| Compound | Symmetry | Theory | Result |
|---|---|---|---|
| NiFeSnO4 | Imma | r²SCAN+U | hole effective mass along [010] 6.8 mₑ; mh* (∥ a) 15 mₑ; hole effective mass along [001] 22 mₑ |
| BaMg2NiGa | P4/mmm | r2SCAN | resistivity–mean free path product along the worst axis 41.2 ×10⁻¹⁶ Ω m²; spin polarization P of the electric current 38 % |